Crystal	Case	Functional	Remark	Core-level Sn 3d5/2 binding-energy shift (relative to Sn bonded to 4 N in gaseous Sn(NMe2)4, after adding the adsorbate-free surface's work function) [eV]
Ru(0001), with a quarter layer of O in hcp hollows (2×2)	Sn atom (in C6H18N3Sn; bonded to 3 N, and to 2 Ru of the surface) of reacted Sn(NMe2)4 (split into C6H18N3Sn (on Ru) and C2H6N (on Ru)), coverage 0.99 per nm²	RPBE ΔSCF on r²SCAN+rVV10 geometries	not checked against measurements; other products may be lower	-0.81